The (10-11) face of Hf2ZnAl3 in P63/mmc was studied in r2SCAN, where its surface energy σ equals 1.9 J/m^2. Ba3Pt2O7 in Cc was studied in HSE06, where its calculated VBM–CBM gap equals 0.6 eV. The (111) surface of Sr4Cu2O7 in C2/m was studied in r2SCAN (remark: may be polar), where its surface energy σ equals 0.8 J/m^2. Y7Mn8TiTe8O48 in P-1 was studied in r2SCAN+U, where its bulk modulus K equals 150 GPa.